We ran r2SCAN meta-GGA on hexagonal Dy5NiPb3 (P6_3/mcm) and found that its electric field gradient Vzz at Ni is -2.20 ×10²¹ V/m², its EFG asymmetry parameter η at the Ni site is 0.00, its modulus of the nickel nuclear quadrupole coupling e²Qq/h is 8.60 MHz, its highest ν_NQR(Ni) is 4.30 MHz, its electric field gradient Vzz at Pb is 29.7 ×10²¹ V/m² and its EFG asymmetry parameter η at the Pb site is 0.31. We ran r2SCAN+rVV10 on triclinic C12H16NiS8 (P1) and found that its electric field gradient Vzz at Ni is -10.3 ×10²¹ V/m², its EFG asymmetry parameter η at the Ni site is 0.70, its modulus of the nickel nuclear quadrupole coupling e²Qq/h is 40.2 MHz and its highest ν_NQR(Ni) is 21.7 MHz. When orthorhombic LaIn6Sn (Cmmm) is calculated with r2SCAN meta-GGA, the electric field gradient Vzz at La is 5.94 ×10²¹ V/m², the EFG asymmetry parameter η at the La site is 0.01, the modulus of the lanthanum nuclear quadrupole coupling e²Qq/h is 29.6 MHz, the highest ν_NQR(La) is 6.34 MHz, the electric field gradient Vzz at Sn is -14.7 ×10²¹ V/m² and the EFG asymmetry parameter η at the Sn site is 0.06. We ran r2SCAN meta-GGA on tetragonal Nb5Ir4Zn (P4/mmm) and found that its electric field gradient Vzz at Zn is -2.76 ×10²¹ V/m², its EFG asymmetry parameter η at the Zn site is 0.00, its modulus of the zinc nuclear quadrupole coupling e²Qq/h is 8.14 MHz and its highest ν_NQR(Zn) is 2.44 MHz. When Mg8Sn3Ge (Pm-3m) is calculated with r2SCAN meta-GGA, the electric field gradient Vzz at Ge is 0.00 ×10²¹ V/m². When orthorhombic La3NbO4S3 (Pna2_1) is calculated with r2SCAN meta-GGA, the electric field gradient Vzz at Nb is 13.6 ×10²¹ V/m², the EFG asymmetry parameter η at the Nb site is 0.96, the modulus of the niobium nuclear quadrupole coupling e²Qq/h is 105 MHz and the highest ν_NQR(Nb) is 16.2 MHz. When Fe3Ru (P4/mmm) is calculated with r2SCAN meta-GGA, the electric field gradient Vzz at Ru is -4.62 ×10²¹ V/m², the EFG asymmetry parameter η at the Ru site is 0.00, the modulus of the ruthenium nuclear quadrupole coupling e²Qq/h is 51.4 MHz and the highest ν_NQR(Ru) is 15.4 MHz. We ran r2SCAN meta-GGA on tetragonal KPN2 (I-42d) and found that its electric field gradient Vzz at K is 1.15 ×10²¹ V/m², its EFG asymmetry parameter η at the K site is 0.00, its modulus of the potassium nuclear quadrupole coupling e²Qq/h is 1.68 MHz, its highest ν_NQR(K) is 0.839 MHz, its electric field gradient Vzz at P is 0.191 ×10²¹ V/m² and its EFG asymmetry parameter η at the P site is 0.00. We ran r2SCAN meta-GGA on tetragonal Ti3Mo2Pt (P4/mmm) and found that its electric field gradient Vzz at Mo is 3.52 ×10²¹ V/m², its EFG asymmetry parameter η at the Mo site is 0.00, its modulus of the molybdenum nuclear quadrupole coupling e²Qq/h is 1.87 MHz and its highest ν_NQR(Mo) is 0.562 MHz. We ran r2SCAN meta-GGA on tetragonal Nb6FeNi (I4/mmm) and found that its electric field gradient Vzz at Fe is -3.44 ×10²¹ V/m², its EFG asymmetry parameter η at the Fe site is 0.00, its electric field gradient Vzz at Ni is 0.40 ×10²¹ V/m², its EFG asymmetry parameter η at the Ni site is 0.00, its modulus of the nickel nuclear quadrupole coupling e²Qq/h is 1.56 MHz and its highest ν_NQR(Ni) is 0.779 MHz. We ran r2SCAN meta-GGA on tetragonal Zr2NbIn (P4/mmm) and found that its electric field gradient Vzz at Zr is 2.47 ×10²¹ V/m², its EFG asymmetry parameter η at the Zr site is 0.00, its modulus of the zirconium nuclear quadrupole coupling e²Qq/h is 10.5 MHz, its highest ν_NQR(Zr) is 3.16 MHz, its electric field gradient Vzz at Nb is 8.37 ×10²¹ V/m² and its EFG asymmetry parameter η at the Nb site is 0.00. When orthorhombic ScMg5Pd2 (Immm) is calculated with r2SCAN meta-GGA, the electric field gradient Vzz at Sc is 4.62 ×10²¹ V/m², the EFG asymmetry parameter η at the Sc site is 0.04, the modulus of the scandium nuclear quadrupole coupling e²Qq/h is 24.6 MHz, the highest ν_NQR(Sc) is 5.27 MHz, the electric field gradient Vzz at Pd is 1.64 ×10²¹ V/m² and the EFG asymmetry parameter η at the Pd site is 0.54. When ZrRh2Ag (P4/mmm) is calculated with r2SCAN meta-GGA, the electric field gradient Vzz at Ag is -5.11 ×10²¹ V/m² and the EFG asymmetry parameter η at the Ag site is 0.00. We ran r2SCAN meta-GGA on rhombohedral Y2Ni3Rh (R-3m) and found that its electric field gradient Vzz at Y is 0.82 ×10²¹ V/m², its EFG asymmetry parameter η at the Y site is 0.00, its electric field gradient Vzz at Ni is -2.88 ×10²¹ V/m², its EFG asymmetry parameter η at the Ni site is 0.44, its modulus of the nickel nuclear quadrupole coupling e²Qq/h is 11.3 MHz and its highest ν_NQR(Ni) is 5.82 MHz. We ran r2SCAN meta-GGA on orthorhombic V6Mo5Ni (Immm) and found that its electric field gradient Vzz at Ni is -0.84 ×10²¹ V/m², its EFG asymmetry parameter η at the Ni site is 0.83, its modulus of the nickel nuclear quadrupole coupling e²Qq/h is 3.29 MHz and its highest ν_NQR(Ni) is 1.82 MHz. When hexagonal Pd6BiSb2 (P-62m) is calculated with r2SCAN meta-GGA, the electric field gradient Vzz at Bi is 28.9 ×10²¹ V/m², the EFG asymmetry parameter η at the Bi site is 0.00, the modulus of the bismuth nuclear quadrupole coupling e²Qq/h is 295 MHz, the highest ν_NQR(Bi) is 49.2 MHz, the electric field gradient Vzz at Sb is 20.5 ×10²¹ V/m² and the EFG asymmetry parameter η at the Sb site is 0.00.